DFT results

Calculations on an H atom (neighbours Ga at 1.96 Å (which has 4 O); nearest O at 2.62 and 2.63 Å; H at 0.884 Å) at an O vacancy holding two H (charge +1; as H2; the missing O was bonded to 3 Ga; nearest metals Ga at 2.2 Å, Ga at 2.2 Å, Ga at 2.5 Å, In at 3.5 Å and Ga at 3.7 Å) in amorphous In-Ga oxide (In:Ga = 1:5) with HSE06 on r2SCAN geometries (remark: not checked against measurements; a learned potential made the glass; it may ionize in a larger cell; this form is never the stable one in HSE06) yield an isotropic ¹H hyperfine coupling of 166 MHz, a principal ¹H hyperfine value (smallest in size) of 150 MHz, a principal ¹H hyperfine value (middle in size) of 153 MHz and a principal ¹H hyperfine value (largest in size) of 194 MHz.
With LAK on r2SCAN geometries, we obtain for an H atom (neighbours Zn at 1.78 Å (which has 3 O); nearest O at 2.42 and 2.65 Å; H at 2.17 Å) with the most spin in its sphere at an O vacancy holding two H (charge +1; as two H on metals; the missing O was bonded to 1 In and 3 Zn; nearest metals Zn at 1.8 Å, In at 2.0 Å, Zn at 2.1 Å, Zn at 3.0 Å and Zn at 3.1 Å) in low-density amorphous InGaZnO₄ (4.75 g/cm³) (remark: a learned potential made the glass; the structure isn't a minimum in HSE06; this form is never the stable one in HSE06) an isotropic ¹H hyperfine coupling of 1045 MHz, a principal ¹H hyperfine value (smallest in size) of 1042 MHz, a principal ¹H hyperfine value (middle in size) of 1044 MHz and a principal ¹H hyperfine value (largest in size) of 1049 MHz.
Calculations on an H atom (neighbours Zn at 1.76 Å (which has 5 O); nearest O at 2.26 and 2.46 Å) with the most spin in its sphere at interstitial H (charge 0; as H on metal; nearest metals Zn at 1.8 Å, Ga at 2.6 Å, Ga at 2.7 Å, Ga at 2.9 Å and Zn at 3.1 Å) in amorphous mixed oxide of indium, gallium and zinc in the atomic proportions 2:3:1 with HSE06 on r2SCAN geometries (remark: a learned potential made the glass; this form is never the stable one in HSE06) yield an isotropic ¹H hyperfine coupling of 1096 MHz, a principal ¹H hyperfine value (smallest in size) of 1091 MHz, a principal ¹H hyperfine value (middle in size) of 1095 MHz and a principal ¹H hyperfine value (largest in size) of 1100 MHz.
With HSE06 on r2SCAN geometries, we obtain for an H atom (neighbours Ga at 1.55 Å (which has 3 O); nearest O at 2.74 and 2.85 Å) at an O vacancy holding one H (charge 0; as H on metal; the missing O was bonded to 2 Ga and 2 Zn; nearest metals Ga at 1.8 Å, Zn at 2.6 Å, Zn at 2.8 Å, Zn at 3.3 Å and Ga at 3.4 Å) in amorphous Ga-Zn mixed oxide with a molar Ga-to-Zn ratio of 1:2 (remark: not checked against measurements; a learned potential made the glass; this form is never the stable one in HSE06) an isotropic ¹H hyperfine coupling of 5.5 MHz, a principal ¹H hyperfine value (smallest in size) of 3.5 MHz, a principal ¹H hyperfine value (middle in size) of 4.1 MHz and a principal ¹H hyperfine value (largest in size) of 8.8 MHz.
Calculations on an H atom (neighbours Zn at 1.90 Å (which has 4 O), In at 2.08 Å (5 O), In at 2.44 Å (5 O); nearest O at 2.27 and 2.30 Å) with the most spin in its sphere at interstitial H (charge 0; as H on metal; nearest metals Zn at 1.9 Å, In at 2.1 Å, In at 2.4 Å, Zn at 2.8 Å and In at 3.3 Å) in amorphous mixed oxide of indium, gallium and zinc in the atomic proportions 3:1:2 with HSE06 on r2SCAN geometries (remark: a learned potential made the glass; the structure isn't a minimum in HSE06; this form is never the stable one in HSE06) yield an isotropic ¹H hyperfine coupling of 887 MHz, a principal ¹H hyperfine value (smallest in size) of 883 MHz, a principal ¹H hyperfine value (middle in size) of 888 MHz and a principal ¹H hyperfine value (largest in size) of 891 MHz.
With DFT-r2SCAN, we obtain for an H atom (neighbours Zn at 1.72 Å (which has 3 O), Zn at 1.79 Å (3 O); nearest O at 2.58 and 2.65 Å) with the most spin in its sphere at interstitial H (charge 0; as H on metal; nearest metals Zn at 1.7 Å, Zn at 1.8 Å, Ga at 2.9 Å, In at 3.0 Å and Zn at 3.1 Å) in amorphous mixed oxide of indium, gallium and zinc in the atomic proportions 5:1:6 (remark: a learned potential made the glass; the structure isn't a minimum in HSE06; this form is never the stable one in HSE06) an isotropic ¹H hyperfine coupling of 467 MHz, a principal ¹H hyperfine value (smallest in size) of 466 MHz, a principal ¹H hyperfine value (middle in size) of 467 MHz and a principal ¹H hyperfine value (largest in size) of 468 MHz.
Calculations on an H atom (neighbours Ga at 1.55 Å (which has 3 O), Ga at 2.18 Å (3 O); nearest O at 2.46 and 2.74 Å) at an O vacancy holding one H (charge 0; as H on metal; the missing O was bonded to 3 Ga; nearest metals Ga at 1.7 Å, Ga at 1.8 Å, Ga at 2.0 Å, Ga at 3.2 Å and Ga at 3.5 Å) in amorphous Ga-Zn mixed oxide with a molar Ga-to-Zn ratio of 5:1 with HSE06 on r2SCAN geometries (remark: not checked against measurements; a learned potential made the glass; this form is never the stable one in HSE06) yield an isotropic ¹H hyperfine coupling of 106 MHz, a principal ¹H hyperfine value (smallest in size) of 99.0 MHz, a principal ¹H hyperfine value (middle in size) of 102 MHz and a principal ¹H hyperfine value (largest in size) of 118 MHz.
With DFT-r2SCAN, we obtain for an H atom (neighbours In at 1.79 Å (which has 5 O), Ga at 2.02 Å (5 O), Zn at 2.04 Å (4 O); nearest O at 2.37 and 2.41 Å) at an O vacancy holding one H (charge 0; as H on metal; the missing O was bonded to 1 In and 2 Ga; nearest metals In at 1.5 Å, Ga at 1.8 Å, Zn at 2.3 Å, Ga at 2.8 Å and Zn at 3.7 Å) in amorphous In-Ga-Zn oxide (In:Ga:Zn = 1:2:1) (remark: not checked against measurements; a learned potential made the glass; this form is never the stable one in HSE06) an isotropic ¹H hyperfine coupling of 24.1 MHz, a principal ¹H hyperfine value (smallest in size) of 23.2 MHz, a principal ¹H hyperfine value (middle in size) of 23.5 MHz and a principal ¹H hyperfine value (largest in size) of 25.7 MHz.
Calculations on an H that isn't a hydroxyl's at an O vacancy holding one H (charge 0; with one electron trapped on metals) in amorphous In-Ga mixed oxide with a molar In-to-Ga ratio of 1:1 with DFT-r2SCAN (remark: not checked against measurements; a learned potential made the glass; such forms are almost never the stable ones; some sites may ionize in a larger cell) yield an isotropic ¹H hyperfine coupling (mean over 5 sites) of 18 MHz, an isotropic ¹H hyperfine coupling (lowest of 5 sites) of 8 MHz, an isotropic ¹H hyperfine coupling (highest of 5 sites) of 38 MHz and a scatter (1σ) of the isotropic ¹H hyperfine coupling (over 5 sites) of 11 MHz.
With HSE06 on r2SCAN geometries, we obtain for an H atom (neighbours In at 2.12 Å (which has 6 O); nearest O at 1.87 and 2.76 Å) with the most spin in its sphere at interstitial H (charge 0; as H on metal; nearest metals In at 2.1 Å, Ga at 2.7 Å, In at 2.8 Å, In at 3.2 Å and Ga at 3.2 Å) in amorphous In-Ga mixed oxide with a molar In-to-Ga ratio of 2:1 (remark: a learned potential made the glass; the structure isn't a minimum in HSE06; this form is never the stable one in HSE06) an isotropic ¹H hyperfine coupling of 984 MHz, a principal ¹H hyperfine value (smallest in size) of 979 MHz, a principal ¹H hyperfine value (middle in size) of 983 MHz and a principal ¹H hyperfine value (largest in size) of 989 MHz.
With HSE06 on r2SCAN geometries, we obtain for an H atom (neighbours Zn at 1.75 Å (which has 4 O), In at 2.12 Å (5 O); nearest O at 2.40 and 2.56 Å) with the most spin in its sphere at interstitial H (charge 0; as H on metal; nearest metals Zn at 1.7 Å, In at 2.1 Å, Zn at 3.0 Å, Zn at 3.3 Å and In at 3.4 Å) in amorphous In-Zn mixed oxide with a molar In-to-Zn ratio of 2:1 (remark: a learned potential made the glass; the structure isn't a minimum in HSE06; this form is never the stable one in HSE06) an isotropic ¹H hyperfine coupling of 869 MHz, a principal ¹H hyperfine value (smallest in size) of 867 MHz, a principal ¹H hyperfine value (middle in size) of 867 MHz and a principal ¹H hyperfine value (largest in size) of 873 MHz.
Calculations on an H atom (neighbours Zn at 1.74 Å (which has 3 O), Ga at 1.76 Å (4 O); nearest O at 2.54 and 2.63 Å) at an O vacancy holding one H (charge 0; as H on metal; the missing O was bonded to 1 In, 1 Ga and 1 Zn; nearest metals Ga at 1.9 Å, In at 2.0 Å, Zn at 2.3 Å, In at 2.8 Å and Ga at 3.0 Å) in amorphous In-Ga-Zn oxide (In:Ga:Zn = 3:2:1) with LAK on r2SCAN geometries (remark: not checked against measurements; a learned potential made the glass; it may ionize in a larger cell; this form is never the stable one in HSE06) yield an isotropic ¹H hyperfine coupling of 43.8 MHz, a principal ¹H hyperfine value (smallest in size) of 38.3 MHz, a principal ¹H hyperfine value (middle in size) of 39.5 MHz and a principal ¹H hyperfine value (largest in size) of 53.6 MHz.